Simulation summary

DFT (PBEsol) predicts that Ag1 F1 Li1 (space group P2/m, No. 10) (1 + 1 superlattice) has a theoretical density of 5.716 g cm⁻³, a mean distance to the closest neighbouring atom of 2.100 Å, a unit-cell parameter a of 5.030 Å, a cell length b of 2.769 Å, a unit-cell edge length c of 5.651 Å and a lattice parameter β (conventional cell) of 98.93 deg. PET-OMAD-S (machine-learned potential) predicts that C2 Nb2 S1 Ta2 Te1 (space group Pmn2$_{1}$, No. 31) (2 + 2 superlattice) has a formation energy from the elements of -0.3 eV/atom. DFT (PBE) predicts that lanthanum yttriate (LaYO$_{3}$) (space group P3m1, No. 156) (3 + 3 superlattice) (remark: doubtful) has a harmonic mean of the directional hole effective masses of 3.404 mₑ. MACE-MPA-0 (machine-learned potential) predicts that Fe1 Ni3 Pt1 Y1 (space group P$\bar{6}$m2, No. 187) has a formation energy from the elements of -0.4 eV/atom.